First-principles data

TiSi29N40 (Pm, #6) / r2SCAN / volume: 10.5 Å³ per atom
Bi3Ba2 (Immm, #71) / r2SCAN / shear modulus: 17 GPa / Young's modulus: 44 GPa
In2MgY3 (Cmmm, #65) / r2SCAN+rVV10 (remark: 62% if the elements aren't told apart) / share of the equilibrium shape on its main form of face: 36 %
CaMgAsO4F (C2/c, #15) / r2SCAN / calculated band gap: 5.11 eV